Crystal & Functional & Remark & Result \\
\hline
amorphous SiO$_2$-ZnO (28 mol% ZnO, balance SiO$_2$) & r2SCAN meta-GGA & a learned potential made the glass & DC dielectric constant 5.340 \\
amorphous Se$_{77}$Sb$_{23}$ & r2SCAN+rVV10 & a learned potential made the glass & relative permittivity ε$_r$ (static) 22.5 \\
amorphous In$_{0.47}$Ga$_{0.37}$Zn$_{0.16}$O$_{1.42}$ & r2SCAN meta-GGA & a learned potential made the glass & DC dielectric constant 13.953 \\
amorphous Si$_{0.94}$B$_{0.06}$O$_{0.34}$N$_{1.08}$ & r2SCAN meta-GGA & a learned potential made the glass & DC dielectric constant 7.720 \\